Computed values

r²SCAN run on ordered Mg0.25Cd0.125Zn0.625O [R3m, rhombohedral], neutral Cu_i, 48-atom cell finished: maximum change in position of a host atom = 0.438 Å
r²SCAN run on Ag3Zn4Al4 [P-1, triclinic], neutral H_i, 33-atom cell finished: maximum change in position of a host atom = 0.242 Å
r²SCAN run on Ir2Rh9Co [P4/mmm], neutral B interstitial, 48-atom cell (remark: not the ground state) finished: maximum change in position of a host atom = 0.142 Å
r²SCAN run on CsCaN3O6 [R3, rhombohedral], neutral Xe_i, 44-atom cell finished: maximum change in position of a host atom = 2.426 Å
r²SCAN run on AuZn [P213, cubic], neutral H_i, 32-atom cell finished: maximum change in position of a host atom = 0.100 Å
HSE run on Cd3Se2Te [I-4m2, tetragonal], neutral O_i, 30-atom cell finished: maximum change in position of a host atom = 0.506 Å
r²SCAN run on ordered Hg0.75Zn0.25S [P-43m, cubic], neutral Zn_i, 32-atom cell finished: maximum change in position of a host atom = 2.944 Å
r²SCAN run on ordered Zr1.5Ti1.5V2Si3 [Amm2, orthorhombic], neutral native vanadium interstitial, 32-atom cell finished: maximum change in position of a host atom = 0.344 Å